an O vacancy holding one H in amorphous In-Si oxide (In:Si = 14:1)
functional: DFT-r2SCAN
remark: a learned potential made the glass; not checked against measurements; only 6 of 12 sites gave a value
reaction energy per H for filling the vacancy with H from H2(g), standard deviation over sites (q = 0 empty, q = +1 filled, E_F at CBM): 0.24 eV

an O vacancy holding one H in amorphous In-Ga-Sn oxide (In:Ga:Sn = 4:1:1)
functional: DFT-r2SCAN
remark: a learned potential made the glass; not checked against measurements
reaction energy per H for filling the vacancy with H from H2(g), standard deviation over sites (q = 0 empty, q = +1 filled, E_F at CBM): 0.33 eV
reaction energy per H for filling the vacancy with H from H2(g), standard deviation over sites (q = +2 empty, q = +1 filled, E_F at CBM): 0.42 eV